According to r²SCAN+rVV10 + harmonic transition-state theory on rescaled rev-vdW-DF2 geometries and vibrations, oxygen diffusion from below toward the Ir(100) surface (oxygen at 1.7 atoms/nm², resurfacing from the most favorable site at most 2.15 Å deep to the most favorable surface site) (remark: the same calculation in rev-vdW-DF2 missed its lab check; the real surface reconstructs, unlike this one) has a log10 of the rate constant in s⁻¹ (200 °C) of 11.7, a log10 of the rate constant in s⁻¹ (300 °C) of 11.9 and a log10 of the rate constant in s⁻¹ (400 °C) of 12.1.

At the r²SCAN+rVV10 level, layered hexagonal AlN co-doped with 16.7 cat% Ga and 16.7 cat% Gd, held flat (relaxed lattice parameters and positions (zero stress), one Al₃₂Ga₈Gd₈N₄₈ SQS, no configurational averaging) (remark: not checked against measurements) shows an energy relative to the wurtzite phase of 290.8 meV per formula unit.

According to r²SCAN+rVV10//PBE0-D3(BJ), the gas-phase reaction CH3CH2N(CH3)CH3 → N(CH3)2 + C2H5 has a reaction enthalpy at 298 K of 286.6 kJ/mol.

According to RPBE-D3//r²SCAN+rVV10, C₂H₄ adsorbed on the clean GaAs(110) surface (0.74 intact molecules per nm²) (remark: the same calculation in r2SCAN+rVV10 missed its lab check) has an adsorption energy (negative if bound) of -0.36 eV.

At the RPBE on r²SCAN geometries level, an P atom inserted into amorphous Ru₇₀Ta₃₀ (atom relaxed after insertion at the largest voids, unweighted mean over sites) (remark: the same calculation in r2SCAN missed its lab check; a learned potential made the glass; single hops understate the barrier to diffusion) shows a barrier of the easiest single hop of 1.07 eV.

At the ωB97M-V/SMD//B3LYP-D4 with 12 explicit outer waters level, the acid dissociation [Ag(C₂H₄NO₂)(H₂O)₂] ⇌ [Ag(C₂H₄NO₂)(OH)]⁻ + H₂O + H⁺ in aqueous solution (ligand, in any protonation state: glycinate) (remark: this method missed its lab check; the method's mean absolute error on like measurements is 1.6 log units) shows a pKa at 25 °C of 9.9 and a standard Gibbs energy of reaction at 25 °C of 56.7 kJ/mol.

At the r2SCAN level, a substitutional B impurity at the Si site adjacent to a substitutional Y impurity at the Hf site (BSi–YHf) in hafnon (hafnium orthosilicate) (most favourable atomic arrangement for each defect charge) (remark: not checked against measurements) shows a relaxation volume (charge -1, Fermi level at the valence band top) of 2.7 Å³ and a relaxation volume (charge -1, Fermi level at the conduction band bottom) of -1.3 Å³.

According to r²SCAN on HSE06 geometries, a substitutional In impurity at the Sn site adjacent to a substitutional In impurity at the Sn site (InSn–InSn) in rutile stannic oxide (charge 0, spin 1, about Cs symmetry, nucleus: In with 6 O at 2.07 to 2.23 Å, part of the defect, 2.23 Å from the atom with the most spin) (remark: the isotropic part lacks core polarization) has an isotropic ¹¹⁵In hyperfine coupling a of -38.0 MHz and an axial ¹¹⁵In hyperfine coupling b (A∥ = a + 2b) of -0.81 MHz.